[MS2] Pt₃CuBe₄ (Im3̄m): density = 13.14 g/cm^3, total density of states (TDOS) at EF = 0.39 per eV per atom
[r²SCAN] HfTi₂Ni₂ (C2/m): B0 = 140 GPa
[r²SCAN] Na₂LiAl₁₃Te₂₀(101̄) (P1): specific surface energy = 0.2 J m-2
[r²SCAN] RbW₅ReAsTe₇ (P1): calculated band gap = 0.0 eV
[r²SCAN] ScNbFeAl₃ (R3̄m): rigidity modulus = 93 GPa, Young's modulus (Y) = 223 GPa
[r²SCAN] Hf₁₆Ni₃₁CdAl₁₆ (I4̄3m): V/N = 14 A^3/atom
[r²SCAN] ordered MnGe₀.₅Si₀.₅ (P2₁): V/N = 13 A^3/atom
[r2SCAN+rVV10] Ba₂RuN₄ (Pnma): rigidity modulus = 36 GPa, Young's modulus (Y) = 93 GPa
[an optimally tuned hybrid (PBE-based)] CuAl₂PN₄ (Pmc2₁): optimally tuned αSR = 26.4 %, spread of the Wannier function used for tuning = 2.78 Å²
[r2SCAN+rVV10] LiGdHg₇Cd₇Te₈Se₈ (P1): rigidity modulus = 12 GPa, Young's modulus (Y) = 34 GPa
[GGA-PBEsol] A15 Mo₃Ir: B0 = 306 GPa
[r²SCAN] MgRe₂Al (P4mm): V/N = 15 A^3/atom
[r²SCAN] CaBAsO5 (P21/c): B0 = 98 GPa
[PBE0] Y₁₁ThTa₃TcO₂₈ (P2): ΔHf = -3.5 eV/atom
[r²SCAN] Zr₂TiNi₂(221) (Pnnm), no spin: specific surface energy = 1.9 J m-2
[r2SCAN+rVV10] ordered CdSn₀.₅Ge₀.₅N₂(210) (Pc): specific surface energy = 1.8 J m-2